Calculated properties

gaseous MoF3⁻, quintet, anion of: molybdenum trifluoride; r2SCAN-D4//ωB97X-D3(BJ) (remark: the singlet is spin-contaminated, so the true gap may differ much; a ground state's spin is unsure); ΔE(quintet → singlet) excluding zero-point energy 0.52 eV